## BrIPb, 2D form
DFT-PBE results
harmonic mean of the directional hole effective masses: 1.433 m_0

## trigonal ordered Ti0.5Zr0.5S2 [P3m1], -0.75% uniaxial deformation along [11-20]
WC results
remark: doubtful: the gap is so narrow that the bands may be inverted
harmonic mean of the directional hole effective masses: 0.534 m_0

## monoclinic GeHfS6Si [P2]
DFT-PBE results
remark: doubtful
harmonic mean of the directional hole effective masses: 1.274 m_0

## monoclinic cadmium manganese selenide CdMnSe2 [Cm], +1.5% uniaxial deformation along [001]
DFT (LDA) results
remark: doubtful
harmonic mean of the directional hole effective masses: 0.372 m_0